Computed values

According to phonons alone in r2SCAN, at 300 K, Zr2N [P42/mnm] has a r2SCAN electron mean free path at 300 K, including any spin-orbit correction of 5.8 nm and a ρ_ph(300 K) from r2SCAN with any SOC correction of 27.27 μΩ cm.

At the r2SCAN0 level, HfMoO4 [Cmmm] shows a cell volume per atom of 12 Å³/atom.

According to r2SCAN meta-GGA, the (001) facet of TaCoB2 [Pnma] (treated as non-magnetic) has a workfunction of 4.8 eV.

According to r2SCAN, for the best-conducting or the mean polarisation, Y3Si2 [P4/mbm] (remark: above a zero of ε1 at 0.52 eV that is too damped to count) has a lowest plasmon resonance energy (max-conductivity or avg. polarization) of 14.57 eV.